r²SCAN+rVV10 predicts that an unsupported 8-cation-layer ZrO2 (110) slab cleaved from the monoclinic P21/c phase (O → NH substitution, 1 per 39 Å² on each side) (remark: not checked against measurements; sensitive to the arrangement of H; the k-mesh can miss a band edge) has an electron affinity measured from the bulk EC to the mean of the two surface vacuum levels of 1.68 eV.

one-shot HSE06 on r²SCAN+rVV10 orbitals and geometries gives a free-standing (100) slab of tetragonal (P42/nmc) HfO2 with 8 cation layers (nitrogen incorporated at both surfaces, 1 × (2 N replacing 3 O) per side in each 37 Å² surface cell, axes of the 3.6 × 3.6 × 5.2 Å cell) (remark: not checked against measurements; it may have no barrier to the lower form; only metastable; the k-mesh can miss a band edge) an electron affinity measured from the bulk EC to the mean of the two surface vacuum levels of 0.81 eV.

r²SCAN+rVV10 gives a free-standing (110) film of 8 cation layers cut from polar orthorhombic (Pca21) Hf0.5Zr0.5O2 (polar axis c, Hf and Zr in alternate planes, bare) (remark: not checked against measurements; the k-mesh can miss a band edge) an electron affinity measured from the bulk EC to the mean of the two surface vacuum levels of 1.57 eV.